DFT results

Q: What does r2SCAN+rVV10//rev-vdW-DF2 give for solid Ta(C5H15N2Si)(NtBu)(NMe2)2 (C5H15N2Si has SMILES CN(C)[N-][Si](C)(C)C) (molecular crystal, space group P21/c, 8 formula units per primitive cell) (remark: the same calculation in rev-vdW-DF2 missed its lab check on differences between like compounds)?
A: The static sublimation energy (no vibrations) is 118.4 kJ/mol and the sublimation enthalpy at 298 K (estimated as the static energy minus 2RT) is 113.4 kJ/mol.

Q: What does rev-vdW-DF2 give for the sublimation Nb2(OiPr)8(OMe)2(s) → Nb2(OiPr)8(OMe)2(g) (molecular crystal, space group P-1, 1 formula unit per primitive cell, hypothetical packing copied from the Ta analogue) (remark: this method missed its lab check on differences between like compounds; this functional's sublimation energies depend on the pseudopotentials)?
A: The static sublimation energy (no vibrations) is 152.2 kJ/mol, the sublimation enthalpy at 298 K is 149.9 kJ/mol, the energy to separate the crystal into unrelaxed molecules is 159.8 kJ/mol and the energy change of a free molecule on relaxing from its shape in the crystal is -7.6 kJ/mol.

Q: What does PBE0-D4//rev-vdW-DF2 give for solid Pr(C13H23)3 (C13H23 has SMILES C=C(C=C([CH2-])C(C)(C)C)C(C)(C)C) (molecular crystal, space group P-1, 2 formula units per primitive cell) (remark: the same calculation in rev-vdW-DF2 missed its lab check on differences between like compounds)?
A: The static sublimation energy (no vibrations) is 135.5 kJ/mol, the sublimation enthalpy at 298 K (estimated as the static energy minus 2RT) is 130.6 kJ/mol and the D4 dispersion part of the static sublimation energy is 167.3 kJ/mol.

Task: estimate the r2SCAN+rVV10//rev-vdW-DF2 result for solid Cr(C6H5F)(CO)3 (C6H5F has SMILES Fc1ccccc1) (molecular crystal, space group P21/c, 4 formula units per primitive cell) (remark: the same calculation in rev-vdW-DF2 missed its lab check on differences between like compounds).
Answer: static sublimation energy (no vibrations) 109.4 kJ/mol and sublimation enthalpy at 298 K 103.2 kJ/mol

Task: estimate the rev-vdW-DF2 result for solid Cr(C8H12BN)(CO)3 (C8H12BN has SMILES C1=CB2CCCCN2C=C1) (molecular crystal, space group P21/c, 4 formula units per primitive cell) (remark: this method missed its lab check on differences between like compounds; this functional's sublimation energies depend on the pseudopotentials).
Answer: static sublimation energy (no vibrations) 117.1 kJ/mol, sublimation enthalpy at 298 K 111.3 kJ/mol, energy to separate the crystal into unrelaxed molecules 121.2 kJ/mol and energy change of a free molecule on relaxing from its shape in the crystal -4.1 kJ/mol

Task: estimate the rev-vdW-DF2 result for solid Li2Pb2(OtBu)6 (molecular crystal, space group P21/c, 2 formula units per primitive cell) (remark: this method missed its lab check on differences between like compounds; this functional's sublimation energies depend on the pseudopotentials).
Answer: static sublimation energy (no vibrations) 143.4 kJ/mol, sublimation enthalpy at 298 K (estimated as the static energy minus 2RT) 138.4 kJ/mol, energy to separate the crystal into unrelaxed molecules 145.5 kJ/mol and energy change of a free molecule on relaxing from its shape in the crystal -2.1 kJ/mol

Task: estimate the PBE0-D4//rev-vdW-DF2 result for solid Dy(C10H10F7O2)3(bipy) (C10H10F7O2 has SMILES CC(C)(C)C(=O)C=C([O-])C(F)(F)C(F)(F)C(F)(F)F) (molecular crystal, space group P21/c, 4 formula units per primitive cell) (remark: the same calculation in rev-vdW-DF2 missed its lab check on differences between like compounds).
Answer: static sublimation energy (no vibrations) 159.9 kJ/mol, sublimation enthalpy at 298 K (estimated as the static energy minus 2RT) 155.0 kJ/mol and D4 dispersion part of the static sublimation energy 177.7 kJ/mol

Task: estimate the PBE0-D4//rev-vdW-DF2 result for the sublimation Sr2(C9H19N4)4(s) → Sr2(C9H19N4)4(g) (C9H19N4 has SMILES CC(=CC(C)=NN(C)C)[N-]N(C)C) (molecular crystal, space group P21/c, 2 formula units per primitive cell) (remark: the same calculation in rev-vdW-DF2 missed its lab check on differences between like compounds).
Answer: static sublimation energy (no vibrations) 190.0 kJ/mol, sublimation enthalpy at 298 K (estimated as the static energy minus 2RT) 185.1 kJ/mol and D4 dispersion part of the static sublimation energy 222.6 kJ/mol

Task: estimate the PBE0-D4//rev-vdW-DF2 result for solid Mo(iPr-guan)(NtBu)2Cl (molecular crystal, space group C2/c, 4 formula units per primitive cell, hypothetical packing copied from the W analogue) (remark: the same calculation in rev-vdW-DF2 missed its lab check on differences between like compounds).
Answer: static sublimation energy (no vibrations) 112.5 kJ/mol, sublimation enthalpy at 298 K (estimated as the static energy minus 2RT) 107.6 kJ/mol and D4 dispersion part of the static sublimation energy 121.4 kJ/mol

Q: What does rev-vdW-DF2 give for solid Co(hfac)2(H2O)2 (molecular crystal, space group C2/c, 2 formula units per primitive cell) (remark: this method missed its lab check on differences between like compounds; the crystal has an imaginary mode; this functional's sublimation energies depend on the pseudopotentials)?
A: The static sublimation energy (no vibrations) is 164.9 kJ/mol, the sublimation enthalpy at 298 K is 158.7 kJ/mol, the energy to separate the crystal into unrelaxed molecules is 203.7 kJ/mol and the energy change of a free molecule on relaxing from its shape in the crystal is -38.8 kJ/mol.

Task: estimate the rev-vdW-DF2 result for solid C3H6AsN (SMILES C[As](C)C#N) (molecular crystal, space group P-1, 2 formula units per primitive cell) (remark: this method missed its lab check on differences between like compounds; this functional's sublimation energies depend on the pseudopotentials).
Answer: static sublimation energy (no vibrations) 74.8 kJ/mol, sublimation enthalpy at 298 K 69.7 kJ/mol, energy to separate the crystal into unrelaxed molecules 76.5 kJ/mol and energy change of a free molecule on relaxing from its shape in the crystal -1.6 kJ/mol

Task: estimate the rev-vdW-DF2 result for Cr(C5H5)(CO)3H (solid) (molecular crystal, space group P21/c, 4 formula units per primitive cell) (remark: this method missed its lab check on differences between like compounds; this functional's sublimation energies depend on the pseudopotentials).
Answer: static sublimation energy (no vibrations) 83.8 kJ/mol, sublimation enthalpy at 298 K 79.3 kJ/mol, energy to separate the crystal into unrelaxed molecules 86.2 kJ/mol and energy change of a free molecule on relaxing from its shape in the crystal -2.4 kJ/mol

Task: estimate the r2SCAN-D4//rev-vdW-DF2 result for solid Cr(C2HF2N)(CO)5 (C2HF2N has SMILES [C-]#[N+]C(F)F) (molecular crystal, space group P-1, 2 formula units per primitive cell) (remark: the same calculation in rev-vdW-DF2 missed its lab check on differences between like compounds).
Answer: static sublimation energy (no vibrations) 92.8 kJ/mol, sublimation enthalpy at 298 K 86.9 kJ/mol and D4 dispersion part of the static sublimation energy 49.4 kJ/mol

Task: estimate the r2SCAN+rVV10//rev-vdW-DF2 result for solid Mo(C13H28N3)(NtBu)2Cl (C13H28N3 has SMILES CC(C)N=C([N-]C(C)C)N(C(C)C)C(C)C) (molecular crystal, space group P-1, 2 formula units per primitive cell, hypothetical packing copied from the W analogue) (remark: the same calculation in rev-vdW-DF2 missed its lab check on differences between like compounds).
Answer: static sublimation energy (no vibrations) 142.1 kJ/mol and sublimation enthalpy at 298 K (estimated as the static energy minus 2RT) 137.1 kJ/mol

Task: estimate the r2SCAN-D4//rev-vdW-DF2 result for solid La(C11H21Si2)3 (C11H21Si2 has SMILES C[Si](C)(C)c1cc[c-]([Si](C)(C)C)c1) (molecular crystal, space group P21/c, 4 formula units per primitive cell, hypothetical packing copied from the Y analogue) (remark: the same calculation in rev-vdW-DF2 missed its lab check on differences between like compounds).
Answer: static sublimation energy (no vibrations) 150.5 kJ/mol, sublimation enthalpy at 298 K (estimated as the static energy minus 2RT) 145.5 kJ/mol and D4 dispersion part of the static sublimation energy 120.0 kJ/mol

Q: What does r2SCAN+rVV10//rev-vdW-DF2 give for solid C6H18Cl2NSbSi2 (SMILES C[Si](C)(C)[N]([Sb]([Cl])[Cl])[Si](C)(C)C) (molecular crystal, space group P-1, 4 formula units per primitive cell) (remark: the same calculation in rev-vdW-DF2 missed its lab check on differences between like compounds)?
A: The static sublimation energy (no vibrations) is 103.3 kJ/mol and the sublimation enthalpy at 298 K (estimated as the static energy minus 2RT) is 98.3 kJ/mol.

Q: What does r2SCAN+rVV10//rev-vdW-DF2 give for the sublimation Mg2(C8H17N2)4(s) → Mg2(C8H17N2)4(g) (C8H17N2 has SMILES CC[N-]C(C)=NC(C)(C)C) (molecular crystal, space group P21/c, 4 formula units per primitive cell, an ordered model of a disordered crystal) (remark: the same calculation in rev-vdW-DF2 missed its lab check on differences between like compounds)?
A: The static sublimation energy (no vibrations) is 179.9 kJ/mol and the sublimation enthalpy at 298 K (estimated as the static energy minus 2RT) is 175.0 kJ/mol.

Task: estimate the r2SCAN+rVV10//rev-vdW-DF2 result for solid Hg(S2CNMe2)2 (molecular crystal, space group C2/c, 2 formula units per primitive cell) (remark: the same calculation in rev-vdW-DF2 missed its lab check on differences between like compounds; the molecule's bonding changes as it leaves the crystal).
Answer: static sublimation energy (no vibrations) 168.8 kJ/mol and sublimation enthalpy at 298 K 164.7 kJ/mol

Task: estimate the r2SCAN-D4//rev-vdW-DF2 result for solid Zr(C17H29)(C7H7) (C17H29 has SMILES CC(C)(C)c1cc(C(C)(C)C)[c-](C(C)(C)C)c1, C7H7 has SMILES C1=CC=C[CH-]C=C1) (molecular crystal, space group P21/c, 4 formula units per primitive cell) (remark: the same calculation in rev-vdW-DF2 missed its lab check on differences between like compounds).
Answer: static sublimation energy (no vibrations) 113.7 kJ/mol, sublimation enthalpy at 298 K (estimated as the static energy minus 2RT) 108.7 kJ/mol and D4 dispersion part of the static sublimation energy 81.3 kJ/mol

Q: What does r2SCAN-D4//rev-vdW-DF2 give for the sublimation Ag3(C8H10F3N2)3(s) → Ag3(C8H10F3N2)3(g) (C8H10F3N2 has SMILES CC(C)(C)c1cc(C(F)(F)F)[n-]n1) (molecular crystal, space group P21/c, 4 formula units per primitive cell, an ordered model of a disordered crystal) (remark: the same calculation in rev-vdW-DF2 missed its lab check on differences between like compounds)?
A: The static sublimation energy (no vibrations) is 176.6 kJ/mol, the sublimation enthalpy at 298 K (estimated as the static energy minus 2RT) is 171.6 kJ/mol and the D4 dispersion part of the static sublimation energy is 128.2 kJ/mol.

Q: What does r2SCAN+rVV10//rev-vdW-DF2 give for solid Os(C11H17)(C7H5F6) (C11H17 has SMILES CCc1c(C)c(C)[c-](C)c1C, C7H5F6 has SMILES C=C(C=C([CH2-])C(F)(F)F)C(F)(F)F) (molecular crystal, space group P21, 2 formula units per primitive cell, hypothetical packing copied from the Ru analogue) (remark: the same calculation in rev-vdW-DF2 missed its lab check on differences between like compounds)?
A: The static sublimation energy (no vibrations) is 124.0 kJ/mol and the sublimation enthalpy at 298 K (estimated as the static energy minus 2RT) is 119.0 kJ/mol.

Task: estimate the PBE0-D4//rev-vdW-DF2 result for the sublimation 1/2 Al2(C4H11OSi)2(CH2SiMe3)4(s) → AlC12H33OSi3(g) (C4H11OSi has SMILES C[Si](C)(C)C[O-], CH2SiMe3 has SMILES C[Si](C)(C)[CH2-]) (molecular crystal, space group P-1, 2 formula units per primitive cell, hypothetical packing copied from the Ga analogue) (remark: the same calculation in rev-vdW-DF2 missed its lab check on differences between like compounds).
Answer: static sublimation energy (no vibrations) 199.8 kJ/mol and sublimation enthalpy at 298 K 194.2 kJ/mol

Task: estimate the r2SCAN-D4//rev-vdW-DF2 result for the sublimation 1/2 Ti2(C8H14NO2)2(OiPr)6(s) → TiC17H35NO5(g) (C8H14NO2 has SMILES COCCN=C(C)C=C(C)[O-]) (molecular crystal, space group P-1, 1 formula unit per primitive cell, hypothetical packing copied from the Zr analogue) (remark: the same calculation in rev-vdW-DF2 missed its lab check on differences between like compounds).
Answer: static sublimation energy (no vibrations) 123.9 kJ/mol and sublimation enthalpy at 298 K 119.0 kJ/mol

Task: estimate the PBE0-D4//rev-vdW-DF2 result for the sublimation Ga2(C5H12N3)2(NMe2)4(s) → Ga2(C5H12N3)2(NMe2)4(g) (C5H12N3 has SMILES CN(C)C(=[N-])N(C)C) (molecular crystal, space group P-1, 2 formula units per primitive cell, hypothetical packing copied from the Al analogue, an ordered model of a disordered crystal) (remark: the same calculation in rev-vdW-DF2 missed its lab check on differences between like compounds).
Answer: static sublimation energy (no vibrations) 126.9 kJ/mol, sublimation enthalpy at 298 K (estimated as the static energy minus 2RT) 122.0 kJ/mol and D4 dispersion part of the static sublimation energy 147.8 kJ/mol